DFT results

[r2SCAN+rVV10] Ge-doped polar orthorhombic Hf0.5Zr0.5O2 (Pca2₁) with Ge on 6.25% of cation sites, -3% biaxially strained (001) film, disorder represented by a single Hf15Zr15Ge2O64 SQS, concerted polarization flip via Pbcm as the oxygens pass between cations from one side of their plane to the other: mean anion shift relative to the cation sublattice = 0.731 Å, average dynamical charge per anion along the switching path = -1.98 e
[harmonic transition-state theory on optB88-vdW//rev-vdW-DF2] decomposition of adsorbed CHCC to adsorbed CH and adsorbed C2 on the Ru(10-15) surface (remark: the same calculation in rev-vdW-DF2 missed its lab check on barriers): log10 k_fwd (s⁻¹) at 200 °C = 1.3, log10 k_fwd (s⁻¹) at 300 °C = 3.3, log10 k_fwd (s⁻¹) at 400 °C = 4.8, log10 of the backward rate constant in site⁻¹ s⁻¹ at 300 °C and unit coverages = -1.4
[DFT (r2SCAN)] N on O's site in amorphous In-Ga-Zn oxide (In:Ga:Zn = 2:1:2), at an O site originally bonded to Zn at 1.88 Å, Ga at 2.07 Å, In at 2.16 Å, In at 2.34 Å, Fermi level at the conduction band minimum, against ½N2 and ½O2 (remark: a learned potential made the glass; not checked against measurements, and a related check on crystals missed; a single hole may be bound too weakly; one site in one model): E_form, charge state 0 = 4.72 eV
[HSE06 on r2SCAN geometries] a-InGaZnO4 cooled at a rate of 3 × 10¹² K/s, Zn atom (bonded to 4 O at 1.91 to 2.03 Å), defect-free, melt-quenched sample 7 (remark: such values missed their lab check; a learned potential made the glass): C_Q(⁶⁷Zn) = 17.2 MHz
[HSE06 on r2SCAN+rVV10 geometries] a free-standing (011) film of 5 cation layers cut from monoclinic (P21/c) HfO2, bare (remark: not checked against measurements; the k-mesh can miss a band edge): E_vac − E_VBM at the surface with the higher E_vac = 7.29 eV, ionization potential (IP) at the face with the lower vacuum level = 6.67 eV, higher-vacuum-level-side electron affinity = 2.28 eV, electron affinity relative to the lower of the film's two vacuum levels = 1.66 eV, calculated band gap E_g (counting any surface states) = 5.01 eV
[DFT (r2SCAN)] amorphous indium gallium zinc oxide with In:Ga:Zn = 1:3:6 (remark: a learned potential made the glass): mean number of nearest neighbours around O = 3.55
[LAK] Cl_O substitution in the W(110)/amorphous SiO2/W(110) sandwich containing 1.8 extra O per nm², distance to the outermost electrode plane 2.2 Å, interface 1, neighbours: 1 Si, 2 W, sheet density 8.8×10¹³ cm⁻² (remark: one site in one model; the defect moves or rebonds away from this site; not checked against measurements): E_f at the electrode's E_F (Cl2 and O2 molecule references) = 1.63 eV
[HSE06 on r2SCAN geometries] amorphous In-Zn oxide (In:Zn = 1:3), H atom (neighbours Zn at 1.59 Å (which has 3 O), Zn at 1.88 Å (4 O); nearest O at 2.40 and 2.59 Å) at an O vacancy holding one H (charge -1; as H on metal; the missing O was bonded to 1 In and 3 Zn; nearest metals Zn at 1.5 Å, Zn at 1.7 Å, Zn at 1.8 Å, Zn at 2.6 Å and Zn at 2.9 Å) (remark: such values missed their lab check, which had only other elements; a learned potential made the glass; metals trap two of the electrons, and in HSE06 such forms are almost never as stable as charge +1): ²H quadrupole coupling constant C_Q = 0.082 MHz, asymmetry parameter η of the electric field gradient tensor = 0.07
[rev-vdW-DF2] SiMe3(OMe) adsorbed on TiN(111), with a full layer of NH in the places of the next N, coverage 1.08 per nm², intact (remark: not checked against measurements; an idealized termination): adsorption energy, defined as E(adsorbate/surface) − E(surface) − E(free adsorbate) = -0.46 eV
[rev-vdW-DF2] chd adsorbed on Si-terminated tetragonal WSi2(112), chd: 1,3-cyclohexadiene: ΔE_ZPE upon adsorption = 0.05 eV, q_Bader(ads) = -1.07 e, adsorbate-induced work function change, one adsorbate per 1.24 nm² = -0.46 eV, largest harmonic frequency of the adsorbed species = 3075 1/cm
[LAK] interstitial N in a stack of amorphous HfO2 between Ti3AlC(001) electrodes, in the electrode's outer plane at interface 1, 7.2×10¹³ per cm² (remark: one site in one model; only its sign was checked against measurements): shift of the metal/oxide barrier for electrons (positive toward higher effective work function) = 0.03 eV
[DFT (PBEsol)] trimolybdenum silicide (Mo3Si) (space group No. 223), molybdenum atoms randomly occupying silicon lattice sites, c = 6.2/100 per lattice site, or 25% relative to Si sites only: closest Si···Si contact = 4.19 Å, minimum interatomic distance r_min for Si-Mo pairs = 2.68 Å, closest Mo···Mo contact = 2.40 Å
[DFT (r2SCAN)] cobalt aluminide (CoAl) (space group No. 221), F bound to the Al vacancy (remark: not checked against measurements; run without spin, though r2SCAN would give the crystal moments; run without spin, though it lies lower with spin): log₁₀(N_vac/N_host) for a trapped F fraction of 0.5 at T = 100 °C = -36.5, log₁₀(N_vac/N_host) for a trapped F fraction of 0.5 at T = 400 °C = -20.9, log₁₀(N_vac/N_host) for a trapped F fraction of 0.5 at T = 800 °C = -13.7
[ωB97M(2) with measured sublimation enthalpies] overall ALD reaction MoCl4(g) + 2 HCOOH(g) → Mo(s) + 2 CO2(g) + 4 HCl(g) (remark: the same calculation in ωB97M-V missed its lab check): heat of reaction at 298 K (ΔH) = -0.65 eV
[r2SCAN+rVV10] single In atom on Se-deficient freestanding monolayer InSe, one Se atom removed from the top surface, deposited from above, final relaxed position, 63 atoms in the periodic sheet: highest occupied level relative to vacuum on the atom side = -4.69 eV, ε_LUMO relative to E_vac on the atom's side = -4.22 eV
[HSE06 on r2SCAN geometries] a-InGaZnO (In:Ga:Zn = 2:1:3), In atom (bonded to 6 O; to 5 O without the defect; 3.57 Å from the defect) at interstitial H (charge -1; as a hydroxyl; nearest metals Zn at 2.4 Å, Ga at 2.5 Å, In at 2.7 Å, In at 2.7 Å and In at 2.7 Å) (remark: such values missed their lab check, which had only other elements; a learned potential made the glass; metals trap two of the electrons, and in HSE06 such forms are almost never as stable as charge +1; includes a lasting rearrangement of the glass): quadrupole coupling constant C_Q of ¹¹⁵In = -76 MHz
[ωB97M-V/SMD//B3LYP-D4 with no outer waters] aqueous [As(H2PO4)(OH)2], trigonal pyramidal, singlet, ligand bound by 1 phosphoryl O, protonated at phosphoryl O ×2; ligand, in any protonation state: phosphate: As partial atomic charge (IAO) = 1.44 e, IAO charge on the H2PO4 ligand = -0.68 e, average net charge per OH⁻ ligand from IAO population analysis = -0.38 e, highest IAO charge on any H atom = 0.424 e
[DD-r2SCAN] diamond cubic silicon (space group No. 227), substitutional Ir dopant (Ir_Si), lowest-energy configuration for each charge state: one third of the trace of the isotropic elastic dipole tensor, Tr(P)/3, in the +1 charge state with the Fermi energy at the valence-band edge (positive if the defect expands the lattice) = -1.6 eV
[r2SCAN with HSE06 band edges] boron nitride (BN) (space group No. 216), As in an interstitial position (As_i), under the most favourable growth conditions for the dopant, Δμ_As = 0 eV relative to the elemental phase (remark: a lower state may be missing; an unsure finite-size correction; the guest may have taken a host atom's site; not checked against measurements): defect formation energy ΔH_D,q (q = +3, E_F = E_V) = 11.54 eV
[harmonic transition-state theory on RPBE//rev-vdW-DF2] the reaction BHN(C(CH3)(NCH3))(CH3)* → BN(C(CH3)(NCH3))(CH3)* + H* on Ir(111): log10 k_fwd (s⁻¹) at 200 °C = 13.0, log10 k_fwd (s⁻¹) at 300 °C = 13.1, log10 k_fwd (s⁻¹) at 400 °C = 13.1, log10 of the backward rate constant in site⁻¹ s⁻¹ at 300 °C and unit coverages = 2.1
[r2SCAN on HSE06 geometries] 4H-SiC (space group P63mc), interstitial O next to interstitial O, 4H polytype, charge -1, spin 1/2, about C1 symmetry, nucleus: Si with 2 O at 1.63 to 1.75 Å and 3 C at 1.87 to 1.95 Å, 1.95 Å from the atom with the most spin (remark: this charge is never the stable one): Voronoi spin population of the atom = 0.013 electrons
[PBEsol ΔSCF on r2SCAN+rVV10 geometries] hydroxylated α-Al2O3(0001), with 15.3 bridging OH per nm², Hf atom (in C13H17HfO; bonded to O and 6 C, and to 3 O of the surface) of the adsorbed product of the step O-H* + Hf(MeCp)2Me(OMe) → O-Hf(MeCp)2(OMe)* + CH4, coverage 0.73 per nm² (remark: not checked against measurements; the product may have lower forms; less sure for a transition metal in a compound): core-level Hf 4f7/2 binding-energy shift (relative to Hf bonded to O and 11 C in gaseous Hf(MeCp)2Me(OMe)) = -0.86 eV
[PBEsol ΔSCF on r2SCAN geometries] Si2N2O (space group Cmc21), N on O's site next to a vacancy of O, charge -1, atom: Si with 4 N at 1.62 to 1.77 Å, 1.6 Å from the defect (remark: such values missed their lab check; the frozen core may make Si's shifts 10 to 20% too large): Si 2p core-level shift (CLS) referenced to the ideal bulk crystal = -1.87 eV
[DFT (r2SCAN)] Cu50Ta50 (amorphous), non-spin-polarized (remark: not checked against measurements; a learned potential made the glass): material density = 13.54 g/cm³, density of states at the Fermi level = 0.66 states/(eV atom)